Computed values

[DFT (PBEsol)] MgSnN2 (P3m1, No. 156): ΔE_f = -0.33 eV atom⁻¹
[SevenNet-l3i5 (machine-learned potential)] SrCaSn2O6 (P4/mmm, No. 123): ΔE_f = -2.12 eV atom⁻¹